{"formula": "tetragonal IPTh", "sg": "P4/nmm", "xc": "r2SCAN+rVV10", "net magnetic moment μ [μB/atom]": 0.00}
{"formula": "rhombohedral HfLi8O6", "sg": "R-3", "xc": "r²SCAN", "E_form [eV atom⁻¹]": -2.40}
{"formula": "scheelite-type INaO4", "sg": "I41/a", "xc": "r²SCAN", "calculated density [g/cm³]": 4.27, "signed distance to the hull of all other phases (positive above) [meV/atom]": 102, "cohesive energy of the solid [eV atom⁻¹]": 2.99, "lab value": "density 4.17 g/cm³"}
{"formula": "orthorhombic AlAs2K2Na", "sg": "Ibam", "xc": "HSE06", "calculated band gap [eV]": 1.95}
{"formula": "tetragonal O16P4Sr7Ti9", "sg": "P4/mmm", "xc": "r²SCAN", "net magnetic moment μ [μB/atom]": 0.00}
{"formula": "palmierite-type O8Pb3V2", "xc": "HSE06", "calculated direct gap E_g^dir [eV]": 4.36, "bandgap calculated with spin–orbit coupling (SOC) [eV]": 4.01}
{"formula": "orthorhombic Ge2PbS4", "sg": "Ama2", "xc": "r2SCAN+rVV10", "remark": "without LO-TO splitting", "ω_max(Γ) [cm-1]": 393}
{"formula": "orthorhombic H5Pd2Rb3", "sg": "Immm", "xc": "r2SCAN+rVV10", "V/N [A^3/atom]": 17.2}